DFT results

crystal	symmetry	case	functional	result
HgCdSTe	R3m	on the lattice of HgZnSTe	DFT (LDA)	electronic DOS in a window of about ±0.2 eV centered on the Fermi energy 0.038 states/eV per atom
SrPd2In	P63/mmc	uniaxial strain ε = +1% along [11-20]	r²SCAN+SOC	electronic DOS in a window of about ±0.2 eV centered on the Fermi energy 0.463 states/eV per atom; E(ε) − E(0) 0.517 meV per atom; uniaxial tensile stress (negative in compression) 0.812 GPa
HfPtNiIn	F-43m	-	SOGGA	electronic DOS in a window of about ±0.2 eV centered on the Fermi energy 0.622 states/eV per atom; mean Fermi speed 4.483 10⁵ m/s
TiMoRu3Ir3	P4mm	using the TiMoRu3Ni3 cell parameters	rVV10	electronic DOS in a window of about ±0.2 eV centered on the Fermi energy 0.759 states/eV per atom